Calculated properties

α-Al2O3 [R-3c], Si on the Al site (Si_Al), total magnetic moment 0 μB for q = +1 and 1 μB for q = 0; HSE06 + one-dimensional multiphonon theory (remark: one charge is never the lowest (negative U); from an extrapolated curve; other routes probably dominate; such values missed their lab check badly, and real capture can be far faster); electron-capture cross section of the +1 charge state at 300 K, direct multiphonon process: 7e-19 cm²; electron-capture cross section of the +1 charge state at 150 K, direct multiphonon process: 1.2e-21 cm²; electron-capture cross section of the +1 charge state at 450 K, direct multiphonon process: 2.6e-17 cm²; direct multiphonon rate coefficient for electron capture at T = 300 K into the defect with initial charge q = +1: 1.3e-11 cm³/s; activation energy of the electron capture cross-section near 300 K, charge state +1: 0.25 eV
GaAs, Ta at an interstitial site (Ta_i), total magnetic moment 3 μB for q = +2 and 2 μB for q = +1; r2SCAN + one-dimensional multiphonon theory with HSE06 coupling (remark: other routes probably dominate; such values missed their lab check badly, and real capture can be far faster); σ_p (direct multiphonon, 300 K, q = +1): 1.6e-21 cm²
AlN, S–vacancy defect pair (S_N–V_Al), total magnetic moment 3 μB for q = +1 and 2 μB for q = 0; HISS + one-dimensional multiphonon theory with HSE06 coupling (remark: the spin is unsure; such values missed their lab check badly, and real capture can be far faster); σ_p (direct multiphonon, 300 K, q = 0): 9.4e-18 cm²
rutile SnO2 [P42/mnm], Ga on Sn's site, net spin 2 μB at charge +1 and 1 μB at charge 0, in a metastable form at charge 0; DD-r2SCAN + one-dimensional multiphonon theory with HSE06 coupling (remark: from an extrapolated curve; other routes probably dominate; such values missed their lab check badly, and real capture can be far faster); electron-capture cross section of the +1 charge state at 300 K, direct multiphonon process: 1.6e-23 cm²
CdTe, Cd monovacancy (V_Cd), total magnetic moment 1 μB for q = -1 and 0 μB for q = -2; HISS + one-dimensional multiphonon theory with HSE06 coupling (remark: one charge is never the lowest (negative U); from an extrapolated curve; near or past the s-wave limit, so it only shows fast capture; such values missed their lab check badly, and real capture can be far faster); σ_p (direct multiphonon, 300 K, q = -2): 3.9e-14 cm²
CuAu-I ordered In0.5Ga0.5As, Pd on the Ga site (Pd_Ga), total magnetic moment 1 μB for q = 0 and 0 μB for q = -1; r2SCAN + one-dimensional multiphonon theory with HSE06 coupling (remark: one charge would lose its carrier to a band; from an extrapolated curve; such values missed their lab check badly, and real capture can be far faster); σ_p (direct multiphonon, 300 K, q = -1): 1.5e-14 cm²
GaN, Ca–vacancy defect pair (Ca_Ga–V_Ga), total magnetic moment 0 μB for q = 0 and 1 μB for q = -1; HSE06 + one-dimensional multiphonon theory (remark: from an extrapolated curve; other routes probably dominate; such values missed their lab check badly, and real capture can be far faster); σ_p (direct multiphonon, 300 K, q = -1): 2.6e-16 cm²; σ_p (direct multiphonon, 150 K, q = -1): 2.1e-16 cm²; σ_p (direct multiphonon, 450 K, q = -1): 3.8e-16 cm²; hole trapping coefficient at 300 K via direct multiphonon emission, trap charge state -1 prior to capture: 2.6e-09 cm³/s; E_a(σ_p) near 300 K, q = -1 before capture: 0.02 eV
Si, Sn–Cu defect pair (Sn_Si–Cu_i), total magnetic moment 0 μB for q = +1 and 1 μB for q = 0; HSE06 + one-dimensional multiphonon theory (remark: depends on the cell's size; from an extrapolated curve; other routes probably dominate; such values missed their lab check badly, and real capture can be far faster); electron-capture cross section of the +1 charge state at 300 K, direct multiphonon process: 8.5e-15 cm²; electron-capture cross section of the +1 charge state at 150 K, direct multiphonon process: 1.1e-14 cm²; electron-capture cross section of the +1 charge state at 450 K, direct multiphonon process: 8.1e-15 cm²; direct multiphonon rate coefficient for electron capture at T = 300 K into the defect with initial charge q = +1: 1.8e-07 cm³/s; activation energy of the electron capture cross-section near 300 K, charge state +1: -0.01 eV